At the r2SCAN level, ScZn4Ga (P6/mmm) shows a Ga 4p electron count per atom (filled states) of 3.2 and a barycentre of the filled part of the Ga 4p band referenced to the Fermi energy of -3.36 eV.
According to r2SCAN, monoclinic Bi2PdIrO8 (P2/m, no. 10) has a Bi 6s electron count per atom (filled states) of 1.5, a barycentre of the filled part of the Bi 6s band referenced to the Fermi energy of -8.88 eV, a Bi 6p electron count per atom (filled states) of 1.2, a barycentre of the filled part of the Bi 6p band referenced to the Fermi energy of -5.10 eV, a Pd 4d electron count per atom (filled states) of 8.0 and a barycentre of the filled part of the Pd 4d band referenced to the Fermi energy of -3.77 eV.
According to r2SCAN, monoclinic TiNi6Zn3 (P21/m, no. 11) has a Ti 3d electron count per atom (filled states) of 3.0, a barycentre of the filled part of the Ti 3d band referenced to the Fermi energy of -2.62 eV, a Ni 3d electron count per atom (filled states) of 9.0, a barycentre of the filled part of the Ni 3d band referenced to the Fermi energy of -1.93 eV, a Zn 3d electron count per atom (filled states) of 10 and a barycentre of the filled part of the Zn 3d band referenced to the Fermi energy of -7.42 eV.
At the r2SCAN level, tetragonal AlSbO4 (aluminum antimonate) (I41md, no. 109) shows an Al 3p electron count per atom (filled states) of 0.7, an occupied Al 3p band center relative to the valence band maximum of -4.31 eV, a Sb 5s electron count per atom (filled states) of 0.7, an occupied Sb 5s band center relative to the valence band maximum of -8.79 eV, a Sb 5p electron count per atom (filled states) of 1.1 and an occupied Sb 5p band center relative to the valence band maximum of -5.41 eV.
According to r2SCAN, rhombohedral Eu2Re6S11 (R-3c, no. 167) has a Eu 5d electron count per atom (filled states) of 1.3, a Eu 4f electron count per atom (filled states) of 6.9, an occupied Eu 4f band center relative to the valence band maximum of -0.09 eV, a Re 5d electron count per atom (filled states) of 5.5, an occupied Re 5d band center relative to the valence band maximum of -4.42 eV and a S 3p electron count per atom (filled states) of 4.5.
According to r2SCAN, monoclinic Au8Sn2Si (C2/m, no. 12) has an Au 5d electron count per atom (filled states) of 9.7, a barycentre of the filled part of the Au 5d band referenced to the Fermi energy of -4.80 eV, a Sn 5s electron count per atom (filled states) of 1.7, a barycentre of the filled part of the Sn 5s band referenced to the Fermi energy of -7.12 eV, a Sn 5p electron count per atom (filled states) of 2.7 and a barycentre of the filled part of the Sn 5p band referenced to the Fermi energy of -3.84 eV.
According to r2SCAN, KCu2(SO4)2(OH)2 (C2/m) has a K 3p electron count per atom (filled states) of 6.0, an occupied K 3p band center relative to the valence band maximum of -11.23 eV, a Cu 3d electron count per atom (filled states) of 9.1, an occupied Cu 3d band center relative to the valence band maximum of -2.40 eV, a H 1s electron count per atom (filled states) of 0.3 and an occupied H 1s band center relative to the valence band maximum of -6.65 eV.
At the r2SCAN level, tetragonal Ca2NbPt4Ge3 (P-4m2, no. 115) shows a Ge 4p electron count per atom (filled states) of 3.2 and a barycentre of the filled part of the Ge 4p band referenced to the Fermi energy of -3.85 eV.
According to r2SCAN, orthorhombic LaH2At (Pmmn, no. 59) has a La 5d electron count per atom (filled states) of 1.9, an occupied La 5d band center relative to the valence band maximum of -2.12 eV, a La 4f electron count per atom (filled states) of 0.2, an occupied La 4f band center relative to the valence band maximum of -1.02 eV, a H 1s electron count per atom (filled states) of 1.2 and an occupied H 1s band center relative to the valence band maximum of -2.01 eV.
According to r²SCAN+rVV10, Rb4Tl3AgBr8 (R-3m) has a Rb 4p electron count per atom (filled states) of 6.0, an occupied Rb 4p band center relative to the valence band maximum of -9.61 eV, a Tl 6s electron count per atom (filled states) of 2.0, an occupied Tl 6s band center relative to the valence band maximum of -3.24 eV, a Tl 6p electron count per atom (filled states) of 0.8 and an Ag 4d electron count per atom (filled states) of 10.
According to r2SCAN, BaYMnS4 (P-1) has a Ba 5p electron count per atom (filled states) of 6.0, an occupied Ba 5p band center relative to the valence band maximum of -12.63 eV, an Y 4d electron count per atom (filled states) of 1.8, a Mn 3d electron count per atom (filled states) of 5.4, an occupied Mn 3d band center relative to the valence band maximum of -2.81 eV and a S 3p electron count per atom (filled states) of 4.9.
At the r2SCAN level, monoclinic Ca2Cu2Zn3 (C2/m, no. 12) shows a Cu 3d electron count per atom (filled states) of 9.8, a barycentre of the filled part of the Cu 3d band referenced to the Fermi energy of -3.29 eV, a Zn 3d electron count per atom (filled states) of 10 and a barycentre of the filled part of the Zn 3d band referenced to the Fermi energy of -7.43 eV.
At the r2SCAN level, orthorhombic Ca5TaN5 (Pbcm, no. 57) shows a Ta 5d electron count per atom (filled states) of 3.0, an occupied Ta 5d band center relative to the valence band maximum of -2.62 eV, a N 2p electron count per atom (filled states) of 4.6 and an occupied N 2p band center relative to the valence band maximum of -1.41 eV.
According to r²SCAN+rVV10, beta-silver cadmium iodide (I-42m, no. 121) has an Ag 4d electron count per atom (filled states) of 9.9, an occupied Ag 4d band center relative to the valence band maximum of -2.82 eV, a Cd 4d electron count per atom (filled states) of 10, an occupied Cd 4d band center relative to the valence band maximum of -8.29 eV, an I 5p electron count per atom (filled states) of 5.5 and an occupied I 5p band center relative to the valence band maximum of -2.17 eV.
According to r2SCAN, Am2Sn2O7 (Fd-3m) has a Sn 5p electron count per atom (filled states) of 0.9, an occupied Sn 5p band center relative to the valence band maximum of -5.66 eV, an O 2p electron count per atom (filled states) of 4.9 and an occupied O 2p band center relative to the valence band maximum of -4.21 eV.
At the r²SCAN+U+rVV10 level, monoclinic TlCo2Br6 (C2/c, no. 15) shows a Tl 6s electron count per atom (filled states) of 1.6, an occupied Tl 6s band center relative to the valence band maximum of -4.66 eV, a Tl 6p electron count per atom (filled states) of 1.1, a Co 3d electron count per atom (filled states) of 7.3, an occupied Co 3d band center relative to the valence band maximum of -4.05 eV and a Br 4p electron count per atom (filled states) of 5.4.
At the r²SCAN+rVV10 level, monoclinic CsZnSnCl5 (C2/c, no. 15) shows a Sn 5p electron count per atom (filled states) of 1.3, a Cl 3p electron count per atom (filled states) of 5.6 and an occupied Cl 3p band center relative to the valence band maximum of -2.77 eV.
At the r2SCAN level, Ti3CrRu4 (P4/mmm) shows a Ti 3d electron count per atom (filled states) of 2.7, a barycentre of the filled part of the Ti 3d band referenced to the Fermi energy of -2.77 eV, a Cr 3d electron count per atom (filled states) of 4.8, a barycentre of the filled part of the Cr 3d band referenced to the Fermi energy of -2.43 eV, a Ru 4d electron count per atom (filled states) of 7.4 and a barycentre of the filled part of the Ru 4d band referenced to the Fermi energy of -3.01 eV.
At the r2SCAN level, orthorhombic IrPd (Pmmn, no. 59) shows an Ir 5d electron count per atom (filled states) of 7.8, a barycentre of the filled part of the Ir 5d band referenced to the Fermi energy of -3.63 eV, a Pd 4d electron count per atom (filled states) of 9.2 and a barycentre of the filled part of the Pd 4d band referenced to the Fermi energy of -3.15 eV.
According to r2SCAN, trigonal BaMn2FeH8 (P-3, no. 147) has a H 1s electron count per atom (filled states) of 1.4 and an occupied H 1s band center relative to the valence band maximum of -3.92 eV.
At the r2SCAN level, La2Ni2Ga3Sn (Cmmm) shows a Ga 4s electron count per atom (filled states) of 1.1, a barycentre of the filled part of the Ga 4s band referenced to the Fermi energy of -6.30 eV, a Ga 4p electron count per atom (filled states) of 2.2, a barycentre of the filled part of the Ga 4p band referenced to the Fermi energy of -2.32 eV, a Sn 5s electron count per atom (filled states) of 1.3 and a barycentre of the filled part of the Sn 5s band referenced to the Fermi energy of -7.93 eV.
At the r2SCAN level, Am6WO12 (R-3) shows an O 2p electron count per atom (filled states) of 4.8 and an occupied O 2p band center relative to the valence band maximum of -4.48 eV.
At the r2SCAN level, Hf2TiTaN (P4/mmm) shows a N 2p electron count per atom (filled states) of 4.1 and a barycentre of the filled part of the N 2p band referenced to the Fermi energy of -5.05 eV.
At the r²SCAN+rVV10 level, triclinic C22H20N4O6 (P-1, no. 2) shows a N 2p electron count per atom (filled states) of 3.6 and an occupied N 2p band center relative to the valence band maximum of -4.54 eV.